DFT results

## Pb$_{7}$SiO$_{16}$ (Immm)
r2SCAN results
theoretical density: 9.04 g/cm³
formation energy with respect to competing phases: 94 meV per atom
cohesive energy per atom: 4.00 eV/atom